Formula	Space group	System	Functional	Result
Cu	No. 225	solute element Mn at the (100)-oriented free surface, unreconstructed vicinal (9 1̄ 1) surface, steps along [011], terrace width 11.4 Å, one Mn per 7.6 Å of step length, Mn substituting for a step-edge Cu atom	r²SCAN+rVV10 on rescaled PBEsol geometries	Mn magnetic moment 4.3 μB
Al	No. 225	Mn_Al + O_i defect complex, 108-site cell, d_pair = 4.35 Å, 1 host neighbor in common, CN(O–Al) = 4	r²SCAN	Mn magnetic moment 3.28 μB; O magnetic moment 0.00 μB
CdSe	No. 186	Mn substituting for Cd at the I2 intrinsic stacking fault on (0001), net charge 0 e	r²SCAN	local magnetic moment on Mn in the site adjacent to the fault plane 4.53 μB; magnetic moment of the manganese atom at a site remote from the fault plane 4.54 μB
TaSi₂	No. 180	Mn diffusing by the vacancy mechanism, substituting for Ta, as a complex with a vacant Ta site	PBEsol on r²SCAN geometries	local magnetic moment on Mn in the most stable configuration 0.0 μB
Ti₂N	No. 136	Ti-site Mn (Mn_{Ti})	RPBE on r²SCAN geometries	Mn magnetic moment 2.40 μB
WC	P-6m2	Mn migration by the interstitial mechanism	PBEsol on r²SCAN geometries	m_Mn at the TS 0.0 μB
AlTiN₂	No. 141	Mnᵢ migration, ordered alloy	PBEsol on r²SCAN geometries	m_Mn at the TS 0.61 μB
TiC	No. 225	Mn diffusing by the vacancy mechanism, substituting for C, as a complex with a vacant C site	r²SCAN	local magnetic moment on Mn in the most stable configuration 2.47 μB; ΔV_rel (ground state) 12.0 Å3; minimum Mn-Ti distance in the ground state 2.14 Å; minimum Mn-C distance in the ground state 2.26 Å
RuAl	Pm-3m	Mn on Ru's site at the antiphase boundary on (110), with a shift of 1/2[1-11], after sliding sideways from the ideal structure	r²SCAN	local magnetic moment on Mn in the site adjacent to the fault plane 3.42 μB; magnetic moment of the manganese atom at a site remote from the fault plane 3.42 μB
TiSi₂	No. 70	Si-site Mn (Mn_{Si})	RPBE on r²SCAN geometries	Mn magnetic moment 2.92 μB
AlSb	F-43m	Mn on Al's site at the intrinsic stacking fault on (111), charge -1	r²SCAN	local magnetic moment on Mn in the site adjacent to the fault plane 4.48 μB; magnetic moment of the manganese atom at a site remote from the fault plane 4.47 μB
Al₃Ti	No. 139	Ti-site Mn (Mn_{Ti})	PBEsol on r²SCAN geometries	Mn magnetic moment 1.97 μB
Co	No. 225	complex of two manganese atoms replacing two cobalt atoms, 108-site supercell, 3.52 Å apart, on lattice sites 3.51 Å apart, sharing 4 host neighbours, parallel moments	r²SCAN	Mn magnetic moment 3.45 μB
ScAl₃	No. 221	Al-site Mn (Mn_{Al})	PBEsol on r²SCAN geometries	Mn magnetic moment 2.68 μB
BN	No. 216	substitutional Mn on the B site at the (111) intrinsic stacking fault, net charge -1 e	r²SCAN	local magnetic moment on Mn in the site adjacent to the fault plane 3.96 μB; magnetic moment of the manganese atom at a site remote from the fault plane 3.89 μB
GaSb	No. 216	substitutional Mn on the Ga site at the (111) intrinsic stacking fault, net charge -1 e	r²SCAN	local magnetic moment on Mn in the site adjacent to the fault plane 4.42 μB; magnetic moment of the manganese atom at a site remote from the fault plane 4.41 μB